Task: estimate the r²SCAN result for AuSi (space group Cmcm).
Answer: magnetic moment 0.00 Bohr magnetons per atom

Task: estimate the r²SCAN+rVV10 result for InBi$_2$O$_6$ (space group P321).
Answer: density 8.53 g/cm^3, E$_{compound}$ − E$_{competing}$ phases 66 meV/atom, energy of cohesion 4.01 eV/atom and DOS at E$_F$ 0.20 per eV per atom

Task: estimate the G0W0@r²SCAN, before the exciton result for ZrGe2O6 (space group P42/mnm).
Answer: calculated G0W0 band gap without excitonic effects 5.02 eV

Q: What does HSE06 give for the neutral O vacancy (VO) in Pt$_2$Ag$_3$LiO$_6$ (space group C2/m)?
A: The change in net magnetic moment per vacancy is 0.00 μB.

Q: What does r²SCAN+rVV10 give for the (113) surface of AgBiOS (space group P4/nmm)?
A: The specific surface energy is 0.79 J m⁻².

Q: What does r²SCAN give for Cr$_2$MgS$_4$ (space group Fd$\bar{3}$m)?
A: The formation energy per atom is -1.26 eV/atom.

Task: estimate the r²SCAN result for the (31$\bar{2}$) facet of Au$_5$Ag$_2$ (space group C2/c).
Answer: specific surface energy 0.91 J m⁻²

Q: What does r²SCAN give for NiZrGe$_2$ (space group P4/nmm)?
A: The density is 7.58 g/cm^3, the E$_{compound}$ − E$_{competing}$ phases is 49 meV/atom, the energy of cohesion is 5.12 eV/atom and the DOS at E$_F$ is 0.54 per eV per atom.

Q: What does r²SCAN+rVV10 give for PbCaCl$_4$ (space group C2/m)?
A: The magnetic moment is 0.00 Bohr magnetons per atom.

Task: estimate the r²SCANh result for ordered Mg$_{0.875}$Zn$_{0.125}$GeAs$_{1.5}$P$_{0.5}$ (space group P1).
Answer: magnetic moment 0.00 Bohr magnetons per atom

Task: estimate the r²SCAN result for the (100) facet of Mg$_4$Al$_3$Os(HPO$_4$)$_4$(PO$_4$)$_4$·8H$_2$O (space group P1) (remark: may be polar).
Answer: specific surface energy 0.64 J m⁻²

Q: What does r²SCAN give for the neutral Ir vacancy (VIr) in Ir$_2$Nb (space group I4$_1$/amd) (under iridium-rich conditions)?
A: The ΔE$_f$ is 2.56 eV.

Task: estimate the r²SCAN result for Al$_3$Y$_2$ (space group Immm).
Answer: average energy of a set of vacancies 1.61 eV

Q: What does r²SCAN+rVV10 give for Pt$_3$Nb$_2$ (space group Immm)?
A: The density is 16.11 g/cm^3, the E$_{compound}$ − E$_{competing}$ phases is 23 meV/atom, the energy of cohesion is 7.11 eV/atom and the DOS at E$_F$ is 0.55 per eV per atom.

Task: estimate the r²SCAN result for IrBa (space group R$\bar{3}$m).
Answer: density 7.46 g/cm^3, E$_{compound}$ − E$_{competing}$ phases 9 meV/atom, energy of cohesion 4.89 eV/atom and DOS at E$_F$ 0.68 per eV per atom

Task: estimate the HSE06+D3 result for KTaOCl4 (space group C2).
Answer: atomic volume 23.1 A^3/atom

Task: estimate the PBEsol result for NbZr$_4$C$_4$ (space group I4/m).
Answer: density 6.80 g/cm^3, E$_{compound}$ − E$_{competing}$ phases 57 meV/atom and DOS at E$_F$ 0.53 per eV per atom

Task: estimate the r²SCAN result for Heusler Zn$_2$AuCu (space group Fm$\bar{3}$m).
Answer: formation energy per atom -0.15 eV/atom

Task: estimate the r²SCAN result for the (0001) facet of Ca$_3$P$_2$O$_8$ (space group R$\bar{3}$m).
Answer: χ (semilocal DFT) -1.46 eV and ionization potential (semilocal DFT) 4.84 eV

Task: estimate the DD-RSH-CAM with spin-orbit coupling result for Pt$_2$La$_2$O$_7$ (space group Fd$\bar{3}$m).
Answer: calculated electronic band gap 3.08 eV

Q: What does derived from HSE06, and from the study of doping limits (r²SCAN+rVV10, against HSE06's band edges) give for defect chalcopyrite In$_2$CdSe$_4$ (space group I$\bar{4}$)?
A: The energy difference between the n-type and p-type doping limits is 1.31 eV.

Task: estimate the HSE06+D3 result for CuSbS$_3$ (space group R$\bar{3}$).
Answer: calculated minimum direct band gap 1.10 eV, calculated E$_g$ (with SOC) 1.08 eV, density 4.79 g/cm^3 and E$_{compound}$ − E$_{competing}$ phases 43 meV/atom

Task: estimate the r²SCAN result for Ga$_9$MgLa$_{10}$O$_{30}$ (space group P$\bar{1}$).
Answer: density 7.07 g/cm^3, E$_{compound}$ − E$_{competing}$ phases 19 meV/atom, energy of cohesion 5.99 eV/atom and DOS at E$_F$ 0.35 per eV per atom

Q: What does r²SCAN give for Sr3Pd2O5 (space group Immm)?
A: The formation energy per atom is -2.10 eV/atom.